Computed values

| Compound | Case | Theory | Remark | Result |
|---|---|---|---|---|
| bare ruthenium(0001) | reaction Ru(tmm)(CO)3 → Ru(tmm)(CO)2* + CO* (Ru(tmm)(CO)3 = tricarbonyl(trimethylenemethane)ruthenium) at a full inhibitor layer of isopropanol (bound by iPrOH → C3H7O* + ½ H2; 3.8 per nm²), simulation cell cross-section 1.57 nm² | rev-vdW-DF2//r2SCAN+rVV10 | not checked against measurements; the inhibitors move aside, over an unknown barrier | reaction energy (from the separated reactants to the adsorbed products) -1.47 eV |
| methylated silica glass (SiCOH) with three Si atoms for every two methyl groups (simulation cell Si27C18O45H54) | reaction Si-CH3 + HF → Si-F + CH4 of one molecule with one Si-CH3 bond, attack on Si bonded to 3 O and 1 C, cleaving one 1.83 Å bond to C that carries 3 H and 1 Si, at 109°, 110° and 113° to that bond, site chosen for low TS energy | r2SCAN on r2SCAN+rVV10 geometries | the same calculation in r2SCAN+rVV10 missed its lab check on reaction energies; the glass is a bond-switching model | reaction energy (from the free gas and the empty glass, with the by-product removed to the gas, negative if favourable) -1.70 eV |
| cyclo[C(CH2CH3)(O)CHCCHCH]* → cyclo[C(CH2CH3)(O)CCCHCH]* + H* on Rh(211) | - | rev-vdW-DF2 | not checked against measurements | reaction energy (each species adsorbed separately) -0.20 eV |
| cleavage of one H atom from adsorbed HCN to form CN* and H* on the Sc/Si termination of ScSi(010) (axes chosen so that c < a < b) | - | rev-vdW-DF2 | not checked against measurements; the program warned about an electronic state | reaction energy (each species adsorbed separately) -0.59 eV |
| CH3C(O)N* dissociation to CH3CO* + N* at the (111) surface of nickel | - | optB88-vdW//rev-vdW-DF2 | not checked against measurements | reaction energy (each species adsorbed separately) 0.38 eV |
| amorphous SiO2 with 4.1 OH per nm² | reaction PhPO3H2 → C6H6O3P* + H* (by O-H scission, opening one of the surface's Si-O bonds; PhPO3H2 = phenylphosphonic acid), 1.45 nm² cell | ωB97M-V//r2SCAN+rVV10 | not checked against measurements; one patch of a glass that a learned potential made; the slab has a lower form | reaction energy (from the separated reactants to the adsorbed products, with the surface annealed) -1.31 eV |
| cyclo[C(CHC)CHCHCHCH]_ad + O_ad → cyclo[C(CHC)CCHCHCH]_ad + OH_ad on the (111) surface of Ir | - | optB88-vdW//rev-vdW-DF2 | not checked against measurements | reaction energy (each species adsorbed separately) 0.86 eV |
| the reaction SiI3* → SiI2* + I* on Si-terminated C54-TiSi2(111) | - | optB88-vdW//rev-vdW-DF2 | not checked against measurements | reaction energy (each species adsorbed separately) -0.17 eV |
| amorphous HfO2 with 6.7 OH per nm² | reaction [I]* + HfCp(NMe2)3 → NMe2* + [I]Hf(C5H5)(NMe2)2 (HfCp(NMe2)3 = (cyclopentadienyl)tris(dimethylamido)hafnium) at a full inhibitor layer of iodoethane (bound by EtI → C2H5* + I*; 1.7 per nm²), less one molecule per cell,, 1.19 nm² cell | r2SCAN+rVV10 | not checked against measurements; one patch of a glass that a learned potential made; other bonds change too | reaction energy (from the separated reactants to the separated products) -0.64 eV |
| non-crystalline Al2O3 with 7.2 surface OH groups per square nanometer | reaction Mo(CO)6 → Mo(CO)5* + CO at a full inhibitor layer of methanesulfonic acid (bound by MeSO3H + OH* → CH3SO3* + H2O; 3.6 per nm²), less one molecule per cell,, simulation cell cross-section 1.11 nm² | r2SCAN+rVV10 | not checked against measurements; one patch of a glass that a learned potential made; the slab has a lower form | reaction energy (from the separated reactants to the adsorbed products) 1.11 eV; reaction energy (from the separated reactants to the separated products) 1.24 eV |
| amorphous InGaZnO4 with 6.9 OH per nm² | reaction Ru(EtCp)2 → Ru(EtCp)* + EtCp* (Ru(EtCp)2 = bis(ethylcyclopentadienyl)ruthenium), 1.16 nm² cell | rev-vdW-DF2//r2SCAN+rVV10 | not checked against measurements; one patch of a glass that a learned potential made; the slab has a lower form | reaction energy (from the separated reactants to the adsorbed products) 0.87 eV |
| pristine (100) surface of TiN | reaction [C4H9S]* + TiCl4 → Cl* + [C4H9S]TiCl3 at a full inhibitor layer of butanethiol (bound by BuSH → C4H9S* + ½ H2; 5.6 per nm²), less one molecule per cell,, simulation cell cross-section 1.78 nm² | r2SCAN+rVV10 | not checked against measurements; the reference layer relaxed to a lower form | reaction energy (from the separated reactants to the separated products) 0.49 eV |
| AlI2* dissociation to AlI* + I* on the IrAl(110) surface exposing both Al and Ir | - | rev-vdW-DF2 | this method puts whole depositions too far uphill | reaction energy (each species adsorbed separately) -0.50 eV |
| surface reaction SiI2N(C(CH3)(NCH3))(CH3)(ads) → SiIN(C(CH3)(NCH3))(CH3)(ads) + I(ads) on RuSi(110) (CsCl structure type, Ru/Si termination) | - | r2SCAN+rVV10//rev-vdW-DF2 | not checked against measurements | reaction energy (each species adsorbed separately) -0.42 eV |
| scission of surface-bound COH into surface-bound OH and a carbon adatom on the Co/Si termination of CoSi(100) | - | rev-vdW-DF2 | not checked against measurements; the surface itself rearranges | reaction energy (each species adsorbed separately) -0.45 eV |
| the reaction SiCl3N(CH3)2* → SiCl2N(CH3)2* + Cl* on Si-terminated ZrSi2(021) (axes c < a < b) | - | rev-vdW-DF2 | not checked against measurements | reaction energy (each species adsorbed separately) -1.41 eV |
| CH3NH(ads) → CH3(ads) + NH(ads) on ε-TaN(10-11) (N termination) | - | optB88-vdW//rev-vdW-DF2 | not checked against measurements | reaction energy (each species adsorbed separately) -0.98 eV |
| the reaction ZnCl2* → ZnCl* + Cl* on Co(0001) | - | r2SCAN+rVV10//rev-vdW-DF2 | this method puts whole depositions too far uphill | reaction energy (each species adsorbed separately) -0.77 eV |
| amorphous Si3N4 with 4.3 NH2 and 4.3 NH per nm² | reaction N-H* + SiH3Cl → N-SiH3* + HCl, 1.16 nm² cell | ωB97M-V//r2SCAN+rVV10 | not checked against measurements; its edge-sharing tetrahedra may be unusually reactive; one patch of a glass that a learned potential made; the adsorbed by-product has given its proton to another atom; the slab has a lower form | reaction energy (from the separated reactants to the adsorbed products) -0.82 eV; desorption energy of the gaseous product 0.95 eV |
| the reaction AlH(N(CH3)3)* → AlH* + N(CH3)3* on Al/Ni-terminated NiAl(110) | - | r2SCAN+rVV10//rev-vdW-DF2 | this method puts whole depositions too far uphill | reaction energy (each species adsorbed separately) 0.11 eV |
| Hf(CH3NCH2)_ads → Hf_ads + CH3NCH2_ads on Hf/N-terminated HfN(100) | - | rev-vdW-DF2 | this method puts whole depositions too far uphill; the program warned about an electronic state | reaction energy (each species adsorbed separately) 1.23 eV |
| Si2H6* → 2 SiH3* on Si-terminated NiSi2(111) | - | r2SCAN+rVV10//rev-vdW-DF2 | not checked against measurements | reaction energy (each species adsorbed separately) -1.28 eV |
| dissociation of SiCl3OC(CH3)(CHC(CH3)(O))* into acac* and SiCl3* on Si-terminated CoSi2(111) | acac: acetylacetonate | optB88-vdW//rev-vdW-DF2 | not checked against measurements; a lower, chelated state may have been missed | reaction energy (each species adsorbed separately) -0.40 eV |
| bare W(110) | reaction Mo(MeCp)(CO)2(NO) → O* + C8H7MoNO2* (Mo(MeCp)(CO)2(NO) = dicarbonyl(methylcyclopentadienyl)(nitrosyl)molybdenum) at a full inhibitor layer of acetic acid (bound by AcOH → C2H3O2* + ½ H2; 7.4 per nm²), less one molecule per cell,, 1.48 nm² cell | rev-vdW-DF2//r2SCAN+rVV10 | not checked against measurements; a product has no bond to the surface, and might desorb; its electronic state is in doubt | reaction energy (from the separated reactants to the adsorbed products) -1.15 eV |
| H-terminated Si(111) with one H per top-layer Si atom | etch step (*Si)GeHF2 → *SiH + GeF2(g) (GeF2 leaving), 1.15 nm^2 surface supercell | RPBE//r2SCAN+rVV10 | r2SCAN+rVV10 missed its lab check on desorption | reaction energy (to the separated products) 0.07 eV; desorption energy of the gaseous product -0.13 eV |
| the reaction CH3OH* → CH3* + OH* on Mo(110) | - | rev-vdW-DF2 | not checked against measurements | reaction energy (each species adsorbed separately) -1.97 eV |
| AlN(11-20) surface without adsorbates | reaction Mg (adatom) + Al (top layer) → Mg (top layer) + Al (adatom) (an adatom's exchange into the top layer), periodic surface cell, 1.07 nm² | r2SCAN+rVV10 | not checked against measurements | reaction energy 0.60 eV |
| Si0.5Ge0.5(100)-(2×1) with one Cl per dimer atom | etch step (*Ge)2GeCl2 → the surface without it + GeCl2(g) (GeCl2 leaving; once the site has reacted with 1 Cl2), at a site where one Ge atom starts bonded to Cl at 2.14, Cl at 2.25, Ge at 2.43, Ge at 2.53 Å, 1.22 nm² cell | rev-vdW-DF2//r2SCAN+rVV10 | r2SCAN+rVV10 missed its lab check on desorption; includes the strain of a crowded layer; one random arrangement of the alloy | reaction energy (to the separated products) 0.24 eV; desorption energy of the gaseous product 0.29 eV |
| hydroxylated monoclinic ZrO2(-111), with 2.3 terminal OH, 2.3 bridging OH and 2.3 H2O per nm² | reaction O-H* + HfCl4 → O-HfCl3* + HCl (first ligand exchange), slab area 1.33 nm² per cell | RPBE//r2SCAN+rVV10 | not checked against measurements | reaction energy (from the separated reactants to the separated products) -0.24 eV; reaction energy (from the separated reactants to the adsorbed products, before desorption) -0.16 eV; desorption energy of the gaseous product -0.07 eV |
| *Mo(NH)F2 → *MoF2 + *NH on β-Mo2N(001) (Mo/N-terminated) | - | rev-vdW-DF2 | this method puts whole depositions too far uphill | reaction energy (each species adsorbed separately) 0.12 eV |
| the reaction Al(N(CH3)2)3Br* → Al(N(CH3)2)2Br* + N(CH3)2* on Al/Sc-terminated Al3Sc(111) | - | RPBE//rev-vdW-DF2 | this method puts whole depositions too far uphill | reaction energy (each species adsorbed separately) -0.32 eV |
| otherwise H-covered 4H-SiC(0001) with bilayer steps | reaction CH3* + H* → CH4(g) (recombinative desorption) at two neighbouring atoms of a step's edge (C-CH3 and C-H), 2.62 nm² cell | r2SCAN+rVV10 | not checked against measurements | reaction energy (to the separated products) 2.93 eV |